Calculated properties

crystal & case & theory & remark & result \\
\hline
(101) face of α-cristobalite SiO2 carrying 4.9 NH2 per nm² & etch step (*O)SiF3 + H2O(g) → *OH + SiF3(OH)(g) (H2O breaking the last Si-O back bond; once the site has reacted with 2 HF), lateral cell size: 1.63 nm² & transition-state theory on RPBE//r²SCAN+rVV10 & r2SCAN+rVV10 missed its lab check on barriers; the surface is metastable, as it has a lower form & log10 reaction rate (s⁻¹ per free site, from gas, 1 Torr, 25 °C) -18.4; log10 reaction rate (s⁻¹ per free site, from gas, 1 Torr, 250 °C) -10.0; log10 reaction rate (s⁻¹ per free site, from gas, 1 Torr, 600 °C) -5.5 \\
4H-SiC(0001) with a single hydrogen atom chemisorbed on each first-layer Si atom & etch step (*C)3Si• + COF2(g) → (*C)3SiF + COF(g) (the dangling bond taking F from COF2), lateral cell size: 0.98 nm² & transition-state theory on HSE06-D3(BJ)//r²SCAN+rVV10 with a ωB97M-V cluster correction & r2SCAN+rVV10 missed its lab check on barriers; on the hexagonally stacked one of this polytype's two terraces; semilocal DFT tends to lower or remove radicals' barriers & log10 reaction rate (s⁻¹ per free site, from gas, 1 Torr, 25 °C) -14.6; log10 reaction rate (s⁻¹ per free site, from gas, 1 Torr, 250 °C) -7.0; log10 reaction rate (s⁻¹ per free site, from gas, 1 Torr, 600 °C) -2.7; decadic logarithm of the barrier-crossing rate constant in s⁻¹ from the adsorbed state at 25 °C -6.2 \\
H-covered Ge(100)-(2×1) at 1 ML (one H per dimer atom) & reaction Ge-H* + GaMe3 → Ge-GaMe2* + CH4 (ligand exchange on a hydrogen-ended surface), 1.28 nm² simulation cell & transition-state theory on ωB97M-V//r²SCAN+rVV10 with a CCSD(T) cluster correction & not checked against measurements & base-10 logarithm of the per-site rate (s⁻¹, per free site) of barrier crossing from the gas at 1 Torr and 100 °C -8.3; base-10 logarithm of the per-site rate (s⁻¹, per free site) of barrier crossing from the gas at 1 Torr and 200 °C -6.5; base-10 logarithm of the per-site rate (s⁻¹, per free site) of barrier crossing from the gas at 1 Torr and 300 °C -5.3; base-10 logarithm of the per-site rate (s⁻¹, per free site) of barrier crossing from the gas at 1 Torr and 400 °C -4.4; log k (base 10, s⁻¹) referenced to the adsorbed state, T = 100 °C -2.8; log k (base 10, s⁻¹) referenced to the adsorbed state, T = 200 °C 0.5 \\
LaF3(0001) surface & ligand transfer F* + Zn(CH3)2 → CH3* + ZnF(CH3), which hands CH3 to a top La atom (originally bonded to 9 F), in-plane supercell area: 1.33 nm2 & transition-state theory on ωB97M-V//r²SCAN+rVV10 & r2SCAN+rVV10 missed its lab check on barriers; a lower path may exist; the products lie above the transition state & log10 of the rate per empty site in s⁻¹ for gas-phase reactant at 1 Torr crossing the barrier at 150 °C -14.3; log10 of the rate per empty site in s⁻¹ for gas-phase reactant at 1 Torr crossing the barrier at 250 °C -11.2; log10 of the rate per empty site in s⁻¹ for gas-phase reactant at 1 Torr crossing the barrier at 350 °C -9.1; common logarithm of the elementary-step rate constant in s⁻¹ at 150 °C, referenced to the adsorbed state -10.5; common logarithm of the elementary-step rate constant in s⁻¹ at 250 °C, referenced to the adsorbed state -6.0; common logarithm of the elementary-step rate constant in s⁻¹ at 350 °C, referenced to the adsorbed state -2.9 \\
bare Si0.5Ge0.5(100), with buckled dimers (p(2×2)) & etch step SF6(g) → 2 F (each on 1 Si) + SF4 (on 1 Ge), where the SF4 is held only through its F, with no bond from its S to the surface (SF6 breaking its S-F bond), 1.22 nm² cell & transition-state theory on RPBE//r²SCAN+rVV10 & not checked against measurements; one random arrangement of the alloy & log10 reaction rate (s⁻¹ per free site, from gas, 1 Torr, 25 °C) -5.6; log10 reaction rate (s⁻¹ per free site, from gas, 1 Torr, 250 °C) -1.8; log10 reaction rate (s⁻¹ per free site, from gas, 1 Torr, 600 °C) 0.4 \\
Si(100) 2×1 with both atoms of every dimer bearing one Cl & etch step (*Si)2SiCl2 + Br(g) → (*Si)SiBrCl2 + *Si• (Br• breaking the Si-Si back bond; once the site has reacted with 1 Cl2), in-plane supercell area: 1.18 nm2 & transition-state theory on HSE06-D3(BJ)//r²SCAN+rVV10 & this method missed its lab check on barriers; includes the strain of a crowded layer; semilocal DFT tends to lower or remove radicals' barriers; the path was followed in a higher electronic state; without the halogen atom's spin-orbit coupling & log10 of the rate per empty site in s⁻¹ for gas-phase reactant at 1 Torr crossing the barrier at 25 °C 4.6; log10 of the rate per empty site in s⁻¹ for gas-phase reactant at 1 Torr crossing the barrier at 250 °C 4.2; log10 of the rate per empty site in s⁻¹ for gas-phase reactant at 1 Torr crossing the barrier at 600 °C 4.1 \\
uncovered monoclinic HfO2 (001) & etch step CF3I(g) → CF3 (on 1 O) + I (on 2 Hf), with the surface's O-Hf and Hf-O formed, and O-Hf and Hf-O parted (CF3I breaking its C-I bond), in-plane supercell area: 1.06 nm2 & transition-state theory on ωB97M-V//r²SCAN+rVV10 & not checked against measurements; the surface is metastable, as it has a lower form & log10 of the rate per empty site in s⁻¹ for gas-phase reactant at 1 Torr crossing the barrier at 250 °C -11.8; log10 of the rate per empty site in s⁻¹ for gas-phase reactant at 1 Torr crossing the barrier at 600 °C -6.5; common logarithm of the elementary-step rate constant in s⁻¹ at 25 °C, referenced to the adsorbed state -21.4; common logarithm of the elementary-step rate constant in s⁻¹ at 250 °C, referenced to the adsorbed state -6.9; common logarithm of the elementary-step rate constant in s⁻¹ at 600 °C, referenced to the adsorbed state 0.8 \\
H-terminated diamond(100)-(2×1), one H per dimer atom & etch step (*C)2(*CH)CH + HCl(g) → (*C)(*CH)CHCl + *CH (HCl breaking the C-C back bond), lateral cell size: 1.01 nm² & transition-state theory on RPBE//r²SCAN+rVV10 & r2SCAN+rVV10 missed its lab check on barriers & log10 reaction rate (s⁻¹ per free site, from gas, 1 Torr, 25 °C) -71.9; log10 reaction rate (s⁻¹ per free site, from gas, 1 Torr, 250 °C) -39.9; log10 reaction rate (s⁻¹ per free site, from gas, 1 Torr, 600 °C) -22.9 \\
clean AlN(000-1)-2×2 with Al adatoms & reaction C3H8(g) → CH(CH3)2* + H* (dissociative adsorption; CH(CH3)2 goes to the Al adatom and H to the N rest atom) at an adatom and the nearest rest atom (bare Al and bare N), 1.00 nm² cell & transition-state theory on ωB97M-V//r²SCAN+rVV10 & r2SCAN+rVV10 missed its lab check on barriers & base-10 logarithm of the per-site rate (s⁻¹, per free site) of barrier crossing from the gas at 1 Torr and 1100 °C 0.0; base-10 logarithm of the per-site rate (s⁻¹, per free site) of barrier crossing from the gas at 1 Torr and 1350 °C 0.4; base-10 logarithm of the per-site rate (s⁻¹, per free site) of barrier crossing from the gas at 1 Torr and 1600 °C 0.7; log k (base 10, s⁻¹) referenced to the adsorbed state, T = 1100 °C 8.5; log k (base 10, s⁻¹) referenced to the adsorbed state, T = 1350 °C 9.2; log k (base 10, s⁻¹) referenced to the adsorbed state, T = 1600 °C 9.6 \\
β-Si3N4(0001) functionalized with 6.0 NH2 and 6.0 NH per square nanometer & reaction N-H* + BF3 → N-BF2* + HF (first ligand exchange), computational cell spanning 1.50 nm^2 & transition-state theory on HSE06-D3(BJ)//r²SCAN+rVV10 with a ωB97M-V cluster correction & r2SCAN+rVV10 missed its lab check on barriers; a lower path may exist & log10 reaction rate (s⁻¹ per free site, from the gas, 1 Torr, 300 °C) -1.7; log10 reaction rate (s⁻¹ per free site, from the gas, 1 Torr, 400 °C) -1.3; decadic logarithm of the unimolecular rate constant (s⁻¹) for reaction of the adsorbed complex at 100 °C -9.2; decadic logarithm of the unimolecular rate constant (s⁻¹) for reaction of the adsorbed complex at 200 °C -4.6; decadic logarithm of the unimolecular rate constant (s⁻¹) for reaction of the adsorbed complex at 300 °C -1.6; decadic logarithm of the unimolecular rate constant (s⁻¹) for reaction of the adsorbed complex at 400 °C 0.5 \\
bare InAs(110) & reaction NH3 → NH2* + H* (dissociative adsorption), 1.57 nm² cell & transition-state theory on ωB97M-V//r²SCAN+rVV10 & r2SCAN+rVV10 missed its lab check on barriers & base-10 logarithm of the per-site rate (s⁻¹, per free site) of barrier crossing from the gas at 1 Torr and 300 °C -6.1; base-10 logarithm of the per-site rate (s⁻¹, per free site) of barrier crossing from the gas at 1 Torr and 400 °C -4.7; log k (base 10, s⁻¹) referenced to the adsorbed state, T = 100 °C -14.8; log k (base 10, s⁻¹) referenced to the adsorbed state, T = 200 °C -8.9; log k (base 10, s⁻¹) referenced to the adsorbed state, T = 300 °C -5.1; log k (base 10, s⁻¹) referenced to the adsorbed state, T = 400 °C -2.3 \\
clean GaAs(001)-c(4×4)α & reaction Si2H6(g) → SiH3* + SiH3* (dissociative adsorption; SiH3 goes to the Ga atom and SiH3 to the As atom) at the two atoms of one dimer (bare Ga and bare As), the dimer is the middle one of its block, 1.28 nm² cell & transition-state theory on r²SCAN+rVV10 & this method missed its lab check on barriers & base-10 logarithm of the per-site rate (s⁻¹, per free site) of barrier crossing from the gas at 1 Torr and 400 °C -3.5; base-10 logarithm of the per-site rate (s⁻¹, per free site) of barrier crossing from the gas at 1 Torr and 550 °C -2.4; base-10 logarithm of the per-site rate (s⁻¹, per free site) of barrier crossing from the gas at 1 Torr and 700 °C -1.7; log k (base 10, s⁻¹) referenced to the adsorbed state, T = 400 °C 3.7; log k (base 10, s⁻¹) referenced to the adsorbed state, T = 550 °C 5.4; log k (base 10, s⁻¹) referenced to the adsorbed state, T = 700 °C 6.5 \\
otherwise clean InN(10-10) surface & reaction H2O(g) + H* → OH* + H2(g) (exchange with a surface group; the molecule's H atom bonds to the surface group's H atom, and the rest of the molecule stays on the surface) at a surface In atom, 1.61 nm² simulation cell & transition-state theory on rev-vdW-DF2//r²SCAN+rVV10 & not checked against measurements & base-10 logarithm of the per-site rate (s⁻¹, per free site) of barrier crossing from the gas at 1 Torr and 400 °C 2.5; base-10 logarithm of the per-site rate (s⁻¹, per free site) of barrier crossing from the gas at 1 Torr and 550 °C 2.6; base-10 logarithm of the per-site rate (s⁻¹, per free site) of barrier crossing from the gas at 1 Torr and 700 °C 2.8; log k (base 10, s⁻¹) referenced to the adsorbed state, T = 400 °C 7.6; log k (base 10, s⁻¹) referenced to the adsorbed state, T = 550 °C 8.6; log k (base 10, s⁻¹) referenced to the adsorbed state, T = 700 °C 9.3 \\
α-Al2O3(0001), hydroxylated, 15.3 bridging OH groups/nm² & reaction O-AlH2(NEtMe2)* + H2O → O-AlH(OH)(NEtMe2)* + H2 (co-reactant's ligand exchange; following O-H* + AlH3(NEtMe2) → O-AlH2(NEtMe2)* + H2; the grafted Al is bonded to one O and one OH of the surface), 1.37 nm² simulation cell & transition-state theory on ωB97M-V//r²SCAN+rVV10 & r2SCAN+rVV10 missed its lab check on barriers; other bonds change too & base-10 logarithm of the per-site rate (s⁻¹, per free site) of barrier crossing from the gas at 1 Torr and 100 °C 2.2; base-10 logarithm of the per-site rate (s⁻¹, per free site) of barrier crossing from the gas at 1 Torr and 200 °C 2.4; base-10 logarithm of the per-site rate (s⁻¹, per free site) of barrier crossing from the gas at 1 Torr and 300 °C 2.5; base-10 logarithm of the per-site rate (s⁻¹, per free site) of barrier crossing from the gas at 1 Torr and 400 °C 2.6; log k (base 10, s⁻¹) referenced to the adsorbed state, T = 100 °C 3.8; log k (base 10, s⁻¹) referenced to the adsorbed state, T = 200 °C 5.8 \\